Simulation summary

[DFT (LDA)] YI3 (R-3): calculated energy band gap = 2.82 eV
[HSE06+D3(BJ)] As3PTe6 (Cm): calculated energy band gap = 0.30 eV
[hybrid DFT (HSE06)] Ag6Cu (R-3), (11-20) surface, 3.7 Å film: calculated energy band gap = 0.00 eV
[WC] Rb2NbCl6 (Fm-3m): calculated energy band gap = 0.00 eV
[DFT (PBEsol)] Ca4BiTe2I (I4/mmm), (100) surface, film thickness 9.5 Å: calculated energy band gap = 1.05 eV
[HISS] Ti2Rh3, thin (001)-oriented layer, thickness ≈ 8 Å, Ni substituted for the outermost Rh: calculated energy band gap = 0.00 eV
[DFT (PBEsol)] double perovskite Ca2ScSbO6, (010) surface, film thickness 8.5 Å: calculated energy band gap = 2.28 eV
[hybrid DFT (HSE06)] Mg3Y3Au2Cu (P-62m), (10-10) surface, film thickness 19.6 Å: calculated energy band gap = 0.00 eV
[HSE03] VRu2Zn (Immm): calculated energy band gap = 0.00 eV
[hybrid DFT (HSE06)] MgAu4Zn2Al (R-3m), (10-10) surface, 3.9 Å film: calculated energy band gap = 0.00 eV
[DFT (r2SCAN)] CuO2Br (R-3m), (11-20) surface, film thickness 7.9 Å: calculated energy band gap = 0.00 eV
[DFT (PBEsol)] HfAu2Al (P63/mmc), (10-10) surface, film thickness 11.4 Å: calculated energy band gap = 0.00 eV
[DFT (r2SCAN)] Sr2RhZn (R3m), (11-20) surface, 6.5 Å film: calculated energy band gap = 0.00 eV
[B1WC] Zn4Se2TeS (Pm): calculated energy band gap = 1.64 eV
[hybrid DFT (HSE06)] CoPt3 (I4/mmm), (100) surface, film thickness 5.7 Å: calculated energy band gap = 0.00 eV
[hybrid DFT (HSE06)] Sc2AsTe (P63/mmc), (11-20) surface, film thickness 5.9 Å: calculated energy band gap = 0.00 eV